Calculated properties

compound; space group; case; method; remark; average volume per atom [Å³ per atom]
Co2PtNiAlSi; I212121; (100) biaxial strain, ε = -0.5%; SG4; -; 13.2
LiFeSn2O6; R3; -; PBEsol; not the ground state; 11.2
Zr-Co-Au-Al compound Zr3CoAu5Al3; Imm2; -; PET-OMat-S (machine-learned potential); -; 17.6
Na2AsPS4; P1; -; PET-OMat-S (machine-learned potential); -; 24.7